Calculated properties

- La2PdAu3As4 [P-4m2]: DFT-r2SCAN shortest Au–As distance 2.49 Å, shortest Pd–As distance 2.63 Å, shortest La–Pd distance 3.38 Å
- Sr3Ni6As4P2 [Immm]: DFT-r2SCAN shortest Ni–P distance 2.18 Å, shortest Ni–As distance 2.33 Å, shortest Sr–Ni distance 3.20 Å, shortest Sr–As distance 3.21 Å